When CuInSnTe₃Se [P1] is calculated with PET-MAD-S 1.6+D3(BJ) (machine-learned potential), the CuInSnTe₄–CuInSnSe₄ mixing energy (I-4 endmembers as reference) is 6.389 meV/atom.